First-principles data

Q: What does PBE0-D3(BJ) on r2SCAN+rVV10 geometries give for the reaction Ga-O + NH3 → Ga-NH2 + H-O of one molecule with one Ga-O bond in amorphous-phase InGaZnO₄ (for cleavage of one 1.85 Å bond chosen for its low final-state energy, with attack on Ga bound to 5 O and the leaving O bridging 1 Ga and 2 In at 97° and 150° to the cleaved bond) (remark: a learned potential made the glass; the attacked bond doesn't fully break)?
A: The calculated gap of the cell at Γ (at the transition state) is 3.34 eV and the calculated gap of the cell at Γ (in the product) is 3.41 eV.

Q: What does PBE0-D3(BJ) on r2SCAN+rVV10 geometries give for the reaction Ta-N + NH3 → Ta-NH2 + H-N of one molecule with one Ta-N bond in amorphous-phase Ta₃N₅ (one representative scissile bond (2.08 Å), attacked Ta centre bound to 6 N, leaving-group N bound to 4 Ta at 99°, 103° and 110° to the scissile bond) (remark: a learned potential made the glass; the molecule splits at another bond first; the attacked bond doesn't fully break; the search may have missed a lower form)?
A: The calculated gap of the cell at Γ (in the product) is 2.83 eV.

Q: What does PBE0-D3(BJ) on r2SCAN+rVV10 geometries give for the reaction Si-Si + HBr → Si-Br + H-Si of one molecule with one Si-Si bond in amorphous SiC:H with a hydrogen content of 42 at.% (simulation cell Si₄₀C₄₄H₆₀) (at one 2.39 Å bond picked for a low transition state, for a low product and as typical, with the attacked Si bonded to 2 C and 2 Si, and the leaving Si to 1 H, 2 C and 1 Si at angles of 98°, 116° and 116° to the bond) (remark: the glass is a bond-switching model)?
A: The calculated gap of the cell at Γ (before the molecule comes) is 4.35 eV, the calculated gap of the cell at Γ (with the molecule beside it, before it reacts) is 4.24 eV, the calculated gap of the cell at Γ (at the transition state) is 3.97 eV and the calculated gap of the cell at Γ (in the product) is 4.35 eV.

Task: estimate the PBE0-D3(BJ) on r2SCAN+rVV10 geometries result for the reaction Si-C + HCl → Si-Cl + H-C of one molecule with one Si-C bond in non-crystalline SiOCN with 11 atom % H (represented by Si₄₀O₄₀N₁₈C₁₀H₁₄) (for one representative 1.88 Å Si–C bond, attacked Si coordinated by 2 O and 2 C, leaving C by 2 H and 2 Si, at 106°, 107° and 120° to the breaking bond) (remark: the glass is a bond-switching model).
Answer: calculated gap of the cell at Γ (before the molecule comes) 6.67 eV, calculated gap of the cell at Γ (with the molecule beside it, before it reacts) 6.73 eV, calculated gap of the cell at Γ (at the transition state) 6.41 eV and calculated gap of the cell at Γ (in the product) 6.68 eV

Task: estimate the PBE0-D3(BJ) on r2SCAN+rVV10 geometries result for the reaction Hf-O + H2S → Hf-SH + H-O of one molecule with one Hf-O bond in amorphous HfSiO4 (at one 2.09 Å bond picked for a low transition state, with the attacked Hf bonded to 6 O, and the leaving O to 3 Hf at angles of 97° and 151° to the bond) (remark: a learned potential made the glass).
Answer: calculated gap of the cell at Γ (before the molecule comes) 6.72 eV and calculated gap of the cell at Γ (with the molecule beside it, before it reacts) 6.64 eV

Q: What does PBE0-D3(BJ) on r2SCAN+rVV10 geometries give for the reaction Se-Se + H2S → Se-SH + H-Se of one molecule with one Se-Se bond in amorphous-phase GeSe₂ (at one 2.34 Å bond picked for a low transition state and for a low product, with the attacked Se bonded to 1 Se and 1 Ge, and the leaving Se to 1 Se and 1 Ge at an angle of 101° to the bond) (remark: a learned potential made the glass)?
A: The calculated gap of the cell at Γ (before the molecule comes) is 2.58 eV, the calculated gap of the cell at Γ (with the molecule beside it, before it reacts) is 2.59 eV and the calculated gap of the cell at Γ (in the product) is 2.62 eV.

Task: estimate the PBE0-D3(BJ) on r2SCAN+rVV10 geometries result for the reaction Si-O + HF → Si-F + H-O of one molecule with one Si-O bond in amorphous CaMgSi2O6 (at one 1.6 Å bond picked as typical, with the attacked Si bonded to 4 O, and the leaving O to 1 Si, 1 Mg and 1 Ca at angles of 118° and 144° to the bond) (remark: a learned potential made the glass; the molecule splits at another bond first).
Answer: calculated gap of the cell at Γ (in the product) 6.40 eV

Task: estimate the PBE0-D3(BJ) on r2SCAN+rVV10 geometries result for the reaction Si-CH3 + H2S → Si-SH + CH4 of one molecule with one Si-CH3 bond in porous carbon-doped oxide (SiCOH) with a methyl-to-silicon ratio of 2:3 (Si₂₇C₁₈O₄₅H₅₄ supercell) (at one 1.84 Å bond picked as typical, with the attacked Si bonded to O at 1.62, O at 1.62, O at 1.64 and C at 1.84 Å, and the leaving C to H at 1.09, H at 1.09, H at 1.10 and Si at 1.84 Å at angles of 111°, 111° and 111° to the bond) (remark: the glass is a bond-switching model).
Answer: calculated gap of the cell at Γ (before the molecule comes) 7.82 eV, calculated gap of the cell at Γ (with the molecule beside it, before it reacts) 6.43 eV, calculated gap of the cell at Γ (at the transition state) 5.71 eV and calculated gap of the cell at Γ (in the product) 6.66 eV

Task: estimate the PBE0-D3(BJ) on r2SCAN+rVV10 geometries result for the reaction Si-Si + HCl → Si-Cl + H-Si of one molecule with one Si-Si bond in amorphous SiO_x network with stoichiometry x = 1.5 (represented by Si₄₄O₆₆) (one 2.42 Å Si–Si bond chosen for a low-energy product, attacked Si bonded to 2 O and 2 Si, leaving Si bonded to 2 O and 2 Si at 102°, 111° and 117° to the bond) (remark: the glass is a bond-switching model; the highest of 3 saddles).
Answer: calculated gap of the cell at Γ (at the transition state) 4.15 eV

Task: estimate the PBE0-D3(BJ) on r2SCAN+rVV10 geometries result for the reaction Nb-O + CH3OH → Nb-OCH3 + H-O of one molecule with one Nb-O bond in amorphous-phase Nb₂O₅ (scission of one 1.8 Å bond chosen for its low-energy product, with 5 O around the attacked niobium and 2 Nb subtending 142° at the leaving oxygen) (remark: a learned potential made the glass; the attacked bond doesn't fully break).
Answer: calculated gap of the cell at Γ (at the transition state) 4.85 eV and calculated gap of the cell at Γ (in the product) 4.90 eV

Q: What does r2SCAN+rVV10 give for the reaction Si-N + HBr → Si-Br + H-N of one molecule with one Si-N bond in amorphous-phase Si₄O₅N₂ (one representative 1.73 Å bond, attacked Si coordinated by 2 O and 2 N, leaving N by 3 Si at 123° and 125° to that bond) (remark: a learned potential made the glass)?
A: The calculated gap of the cell at Γ (before the molecule comes) is 4.25 eV and the calculated gap of the cell at Γ (with the molecule beside it, before it reacts) is 4.34 eV.

Q: What does PBE0-D3(BJ) on r2SCAN+rVV10 geometries give for the reaction Si-H + HCl → Si-Cl + H2 of one molecule with one Si-H bond in a-SiCN:H with 21 at.% H (modeled as Si₄₆N₃₂C₂₆H₂₈) (at one 1.49 Å bond picked for a low transition state and for a low product, with the attacked Si bonded to 1 H, 2 N and 1 C, and the leaving H to 1 Si) (remark: the glass is a bond-switching model; this glass's gap and easiest reactions may be those of defects)?
A: The calculated gap of the cell at Γ (before the molecule comes) is 4.65 eV, the calculated gap of the cell at Γ (with the molecule beside it, before it reacts) is 4.65 eV, the calculated gap of the cell at Γ (at the transition state) is 4.60 eV and the calculated gap of the cell at Γ (in the product) is 4.63 eV.

Task: estimate the PBE0-D3(BJ) on r2SCAN+rVV10 geometries result for the reaction Al-O + HCl → Al-Cl + H-O of one molecule with one Al-O bond in amorphous-phase LaAlO₃ (for cleavage of one typical 1.73 Å bond between the Al under attack (bound to 4 O) and the departing O (bound to 2 Al and 2 La, at 84°, 118° and 131° to that bond)) (remark: a learned potential made the glass; the molecule falls apart with no barrier; the attacked bond doesn't fully break).
Answer: calculated gap of the cell at Γ (in the product) 5.86 eV

Q: What does PBE0-D3(BJ) on r2SCAN+rVV10 geometries give for the reaction Si-O + NH3 → Si-NH2 + H-O of one molecule with one Si-O bond in densified amorphous SiO₂ network (for one representative 1.62 Å Si–O bond, attacked Si coordinated by 4 O, leaving O by 2 Si, Si–O–Si angle 137°) (remark: the glass is a bond-switching model; the attacked bond doesn't fully break)?
A: The calculated gap of the cell at Γ (at the transition state) is 6.97 eV and the calculated gap of the cell at Γ (in the product) is 7.78 eV.

Task: estimate the PBE0-D3(BJ) on r2SCAN+rVV10 geometries result for the reaction Si-O + CH3OH → Si-OCH3 + H-O of one molecule with one Si-O bond in amorphous SiO2 with one OH group to six Si (modelled as Si36O75H6) (at one 1.63 Å bond picked for a low transition state, with the attacked Si bonded to 4 O, and the leaving O to 2 Si at an angle of 138° to the bond) (remark: the glass is a bond-switching model).
Answer: calculated gap of the cell at Γ (before the molecule comes) 8.26 eV, calculated gap of the cell at Γ (with the molecule beside it, before it reacts) 7.29 eV, calculated gap of the cell at Γ (at the transition state) 8.00 eV and calculated gap of the cell at Γ (in the product) 7.72 eV

Q: What does PBE0-D3(BJ) on r2SCAN+rVV10 geometries give for the reaction Zn-O + H2 → Zn-H + H-O of one molecule with one Zn-O bond in amorphous-phase Zn₂SiO₄ (attack at Zn in 5-fold O coordination, breaking a typical 2.07 Å bond to O, which has 1 Si and 3 Zn nearest neighbors and bond angles of 96°, 117° and 121° with that bond) (remark: a learned potential made the glass; reducing the cations instead may be far more favourable)?
A: The calculated gap of the cell at Γ (in the product) is 4.73 eV.

Task: estimate the r2SCAN+rVV10 result for the reaction Hf-O + HBr → Hf-Br + H-O of one molecule with one Hf-O bond in amorphous-phase Hf₂Si₂O₅N₂ (O bound to 3 Hf is displaced from Hf with 5 O and 2 N ligands, at a single representative 2.09 Å bond forming Hf–O–Hf angles of 99° and 132°) (remark: a learned potential made the glass; the molecule splits at another bond first; the attacked bond doesn't fully break).
Answer: calculated gap of the cell at Γ (in the product) 3.50 eV

Task: estimate the r2SCAN+rVV10 result for the reaction Si-H + CH3OH → Si-OCH3 + H2 of one molecule with one Si-H bond in a-Si:H (10% H, H₁₂Si₁₀₈ cell) (for a typical Si–H bond of 1.5 Å, d(Si–H) = 1.50 Å and d(Si–Si) = 2.33, 2.35, 2.48 Å at the attacked Si, departing H coordinated to 1 Si) (remark: a learned potential made the glass; the highest of 2 saddles).
Answer: calculated gap of the cell at Γ (at the transition state) 0.83 eV

Q: What does PBE0-D3(BJ) on r2SCAN+rVV10 geometries give for the reaction La-O + NH3 → La-NH2 + H-O of one molecule with one La-O bond in amorphous-phase La₂Si₂O₇ (for a single typical 2.43 Å bond, target La 8-fold coordinated by O, leaving O attached to 1 Si and 2 La at 108° and 157° to the bond) (remark: a learned potential made the glass; a higher saddle may lie on the way)?
A: The calculated gap of the cell at Γ (at the transition state) is 6.63 eV.

Q: What does PBE0-D3(BJ) on r2SCAN+rVV10 geometries give for the reaction Sn-O + NH3 → Sn-NH2 + H-O of one molecule with one Sn-O bond in amorphous-phase SnO₂ (scission of one 2.04 Å bond chosen for its low-energy product, with 6 O around the attacked tin and 2 Sn subtending 141° at the leaving oxygen) (remark: a learned potential made the glass)?
A: The calculated gap of the cell at Γ (before the molecule comes) is 3.08 eV, the calculated gap of the cell at Γ (with the molecule beside it, before it reacts) is 2.94 eV, the calculated gap of the cell at Γ (at the transition state) is 2.75 eV and the calculated gap of the cell at Γ (in the product) is 2.97 eV.

Task: estimate the PBE0-D3(BJ) on r2SCAN+rVV10 geometries result for the reaction Sn-O + HF → Sn-F + H-O of one molecule with one Sn-O bond in amorphous-phase ZnSnO₃ (at a representative 2.04 Å Sn–O bond, with the attacked Sn coordinated by 6 O, and the leaving O by 2 Sn and 1 Zn at 127° and 128° to that bond) (remark: a learned potential made the glass).
Answer: calculated gap of the cell at Γ (before the molecule comes) 3.13 eV

Q: What does PBE0-D3(BJ) on r2SCAN+rVV10 geometries give for the reaction Al-O + HCl → Al-Cl + H-O of one molecule with one Al-O bond in amorphous-phase Al₂SiO₅ (at one Al–O–Al bridge of 126° chosen for a low-energy transition state and product, scissile bond 1.7 Å, 4 O around the attacked Al, 2 Al around the leaving O) (remark: a learned potential made the glass)?
A: The calculated gap of the cell at Γ (before the molecule comes) is 6.47 eV.

Task: estimate the PBE0-D3(BJ) on r2SCAN+rVV10 geometries result for the reaction Y-O + NH3 → Y-NH2 + H-O of one molecule with one Y-O bond in amorphous-phase Y₂O₃ (one bond selected for low ETS, r = 2.19 Å, CN(attacked Y) = 6 O, CN(leaving O) = 3 Y, θ(Y–O–Y) = 113° and 124° relative to the bond) (remark: a learned potential made the glass).
Answer: calculated gap of the cell at Γ (before the molecule comes) 5.98 eV and calculated gap of the cell at Γ (with the molecule beside it, before it reacts) 5.90 eV

Q: What does PBE0-D3(BJ) on r2SCAN+rVV10 geometries give for the reaction Si-O + HBr → Si-Br + H-O of one molecule with one Si-O bond in amorphous SiO_x network with stoichiometry x = 1.75 (represented by Si₄₀O₇₀) (one bond picked for low TS energy, r = 1.63 Å, attacked Si coordination: 3 O + 1 Si, leaving O coordination: 2 Si, angle at leaving atom: 129°) (remark: the glass is a bond-switching model)?
A: The calculated gap of the cell at Γ (before the molecule comes) is 6.54 eV, the calculated gap of the cell at Γ (with the molecule beside it, before it reacts) is 6.53 eV and the calculated gap of the cell at Γ (in the product) is 6.59 eV.